DFT results

(0001) face of hexagonal-phase La2O3 after hydroxylation, with OH at an areal density of 10.0 nm⁻², O atom (in C7H12NOZr; bonded to H and Zr; accepting 2 H bonds from O) of the adsorbed product of the step O-Zr(C5H5)(NMe2)2* + H2O → O-Zr(C5H5)(NMe2)(OH)* + HNMe2 (earlier: ZrCp(NMe2)3 binds at O-H and loses NMe2 as HNMe2), adsorbed at a surface density of 0.83 × 10¹⁴ per cm² | HSE06 ΔSCF on r2SCAN+rVV10 geometries (remark: its lab check passed, but had no case like this; one of several forms of this termination; the surface is metastable, as it has a lower form; the product may have lower forms; a little less sure, as it converged slowly) | core-level O 1s binding energy (from the vacuum level of the adsorbate-free surface, calibrated to one measured line) 534.50 eV
rock-salt (B1) MgO in which 2 Mg are replaced by Zr and 2 Mg are removed, per 16 formula units, lowest-energy arrangement found, stress-free, space group C2/m, pseudocubic axes with a ≤ b ≤ c, single domain at 0 K, clamped strain | DFT-PBEsol (remark: the same calculation in r2SCAN+rVV10 missed its lab check; r2SCAN+rVV10 misses the rise in permittivity seen in real (Be,Mg)O films) | lowest principal static permittivity 10.6 | middle principal static permittivity 14.4 | highest principal static permittivity 15.9
bixbyite In2O3 (space group Ia-3), Mo on In's site next to N on O's site, in its lowest form at each charge | DFT-r2SCAN (remark: its two charges lie on unlike sites or axes; one charge would lose its carrier to a band; not checked against measurements) | transition level above valence band (+2/+1) 1.67 eV | pressure coefficient of the transition level's height above the valence band (+2/+1) -14 meV/GPa | pressure coefficient of the transition level's depth below the conduction band (+2/+1) 47 meV/GPa
the gas-phase ion-pair formation e⁻ + PH(NEt2)2 → P(NEt2)2⁺ + H⁻ + e⁻ | B2GP-PLYP-D3(BJ)//ωB97X-D3(BJ) (remark: not checked against measurements) | thermochemical threshold energy at 0 K 7.76 eV